{"formula": "triclinic PdPt₅Te₄S₈", "sg": "P1", "xc": "rev-vdW-DF2", "energy of mixing ΔE_mix (reference states: Pt₅PdS₁₂ and Pt₅PdTe₁₂, both in space group C2/m) [meV atom⁻¹]": 38.38}